Computed values

Task: estimate the r²SCAN+rVV10//rev-vdW-DF2 result for the reaction cyclo[C(CCH)CHCHCHCHCH]* → cyclo[C(CCH)CCHCHCHCH]* + H* on Mo(110) precovered with 10.7 O per nm² (surface cell area 1.12 nm²) (remark: the same calculation in rev-vdW-DF2 missed its lab check on clean surfaces' barriers; the layer has a lower arrangement that the search missed; the layer rearranges into a higher form than its reference, and a lower one may exist).
Answer: E_TS(covered) − E_TS(clean), both relative to the gas phase 2.47 eV

Task: estimate the RPBE//rev-vdW-DF2 result for the reaction Ru(tmm)(CO)3* + O* → Ru(CH2C(CH)CH2)(CO)3* + OH* on Ru(0001) precovered with 5.0 O per nm² (1.59 nm² cell, tmm: trimethylenemethane) (remark: the clean surface's cell may differ in width).
Answer: E_TS(covered) − E_TS(clean), both relative to the gas phase 1.44 eV

Task: estimate the r²SCAN+rVV10//rev-vdW-DF2 result for O-O bond scission in adsorbed O2 to give 2 O* on Rh(211) precovered by 16.9 O nm⁻² (surface cell area 1.07 nm²) (remark: the same calculation in rev-vdW-DF2 missed its lab check on clean surfaces' barriers; the layer has a lower arrangement that the search missed; the surface itself rearranges; the energy of spin polarization is rev-vdW-DF2's; may include a further rebuilding of the surface; the layer is metastable; the slab's lower magnetic state isn't used).
Answer: E_TS(covered) − E_TS(clean), both relative to the gas phase 0.17 eV